DFT results

Within PBE, Ge1 N8 Sn5 in Pm is found to have a calculated direct band gap of 0.483 eV.

Within GW (G0W0@LDA), BN in F-43m (+1% biaxial strain in the (001) plane) is found to have a calculated band gap of 6.0 eV. As measured, unstrained BN (zincblende, F-43m) has a band gap of 6.4 eV (300 K, indirect).

Au1 S1 Sb1 Se1 in R3m was studied in PBE+D4 (remark: doubtful: it includes the strain energy of another functional's geometry), where its E_f equals 0.1 eV per atom.

Within PBE, a sheet of NiO is found to have a mean distance to the closest neighbouring atom of 1.916 Å, an out-of-plane distance between the outermost atoms of 0.000 Å, a lattice parameter a of 2.710 Å and a mean distance between the nickel site and the 4 closest atoms of 1.916 Å.

Ni1 Sb9 Ta5 in P4/n was studied in PBE, where its largest local magnetic moment (spin contribution) equals 0.000 Bohr magnetons.

Within r²SCAN, Al1 B2 In1 N4 in Pm (+3% equibiaxial strain in (010)) is found to have a cell volume per atom of 11 Å3/atom.

O6 Si2 Ti1 in C2 (-1.2% uniaxial strain parallel to [010]) was studied in rigid-ion Morse (force field), where its cell volume per atom equals 14 Å3/atom.

Within PET-OMat-S (machine-learned potential), S1 Se2 Te3 Zn6 in P3m1 is found to have a K_0 of 49 GPa.

In2BP2As in Imm2 was studied in HSE06@PBE, where its calculated direct band gap equals 1.421 eV.

Within PBEsol, FeCoB in Ima2 is found to have a density ρ of 8.136 g/cc, a mean distance to the closest neighbouring atom of 2.104 Å, a lattice parameter a of 4.148 Å, a unit cell dimension b of 4.976 Å, a c lattice constant of 4.968 Å and a mean distance between the cobalt site and the 15 closest atoms of 2.446 Å.

Within r²SCAN, Ca4GeN4 in P21/c (-1.5% biaxial strain in the (010) plane) is found to have an E_strain of 4.474 meV per atom and a ⟨σ_∥⟩ (tension positive) of -3.188 GPa.

Within r2SCAN+D3(BJ), NbPtSe4 in P2/m (at 8 GPa) is found to have a density of electronic states g(E) within roughly 0.2 eV on either side of the Fermi level of 0.596 states/eV per atom.

Within PBEsol, Heusler MnCo2Ga is found to have a density of electronic states g(E) within roughly 0.2 eV on either side of the Fermi level of 0.547 states/eV per atom, a mean magnitude of the group velocity on the Fermi surface of 2.048 10⁵ m/s, a degree of spin polarisation around E_F of 75.75 % and a largest local magnetic moment (spin contribution) of 2.575 Bohr magnetons. Experimentally, it has an ordered moment of 3 μB (L21, for Mn).

Ba3 O9 Sn2 Zr1 in P4/mmm was studied in r²SCAN (remark: doubtful: it includes the strain energy of another functional's geometry), where its E_f equals -2.8 eV per atom.

S1 Se1 Zn2 in F-43m was studied in PBE+D3 (remark: doubtful: it includes the strain energy of another functional's geometry), where its relative energy E_rel (reference: P-4m2 ordering) equals 3.032 meV per atom.

Within PBEsol, Hf1 O8 Ti1 Zr2 in Pm (+1.5% equibiaxial strain in (001)) is found to have a directionally averaged hole effective mass (harmonic mean) of 2.622 m_0, an E_strain of 2.620 meV per atom and a ⟨σ_∥⟩ (tension positive) of 1.474 GPa.

A sheet of FeI2 (-2.4% biaxial strain in its plane) was studied in PBE, where its net spin moment equals 1.3 Bohr magnetons per atom.

Within PBE, N4 Ta3 Zr1 in R-3m (under 2 GPa pressure) is found to have a lattice parameter a of 3.148 Å, a c lattice constant of 30.74 Å, a density ρ of 13.03 g/cc and a mean distance to the closest neighbouring atom of 2.206 Å.

Within r²SCAN, Cd5 S3 Se3 Zn1 in P3m1 (+1% equibiaxial strain in (0001)) is found to have a cell volume per atom of 26 Å3/atom.

B2 RhAl was studied in PBE, where its density of electronic states g(E) within roughly 0.2 eV on either side of the Fermi level equals 0.270 states/eV per atom and its mean magnitude of the group velocity on the Fermi surface equals 5.705 10⁵ m/s.

Within PBEsol, GaAl3N4 in P3m1 (-1% biaxial strain in the (0001) plane) is found to have an E_strain of 3.175 meV per atom and a ⟨σ_∥⟩ (tension positive) of -4.686 GPa.

Cd5 Mg1 Se5 Te1 in Cm was studied in PBEsol, where its conduction-band effective mass equals 0.07 m_0.

Mg1 O4 S1 in Cmcm was studied in PBE0@PBE, where its calculated direct band gap equals 8.606 eV.

Within PBEsol, Al1 Ga3 Sb4 in Pm is found to have an E_rel (reference: Cm ordering, 42% unlike pairs) of 0.114 meV per atom.

Within PET-OMAD-S (machine-learned potential), O4 P1 Ta1 in Cmmm (+2% uniaxial strain parallel to [010]) is found to have an E_strain of 7.603 meV per atom and a uniaxial stress (tension positive) of 12.63 GPa.

Br1 Cl1 Cs2 in P4/mmm (ε_biax = +3% in the (001) plane, all other strains zero) was studied in HSE06, where its calculated band gap equals 5.7 eV.

Within LDA, Mo1 Se4 W1 in P-6m2 is found to have a K_0 of 55 GPa.

Within PBE, Mg2AuIn in Pmm2 (+2% biaxial strain in the (010) plane, other dimensions held) is found to have a mean distance to the closest neighbouring atom of 2.935 Å, a shortest In–X distance (X in the first shell) of 3.020 Å and a maximum distance from In to its first-shell neighbors of 3.530 Å.

Within PBE, As1 In4 P3 in Amm2 is found to have a density ρ of 4.786 g/cc, a mean distance to the closest neighbouring atom of 2.592 Å, a lattice parameter a of 4.255 Å, a unit cell dimension b of 8.508 Å, a c lattice constant of 12.02 Å and a mean distance between the indium site and the 4 closest atoms of 2.605 Å.

Within r²SCAN, H6 Mg1 Pb2 in I4/mmm is found to have a DOS(E_F) of 0.057 states/eV per atom.

C12 Li1 Mg1 in P6/mmm was studied in PBE, where its cell volume per atom equals 9 Å3/atom.

MnFePtNi in P4mm was studied in PBE, where its net spin moment equals 1.8 Bohr magnetons per atom.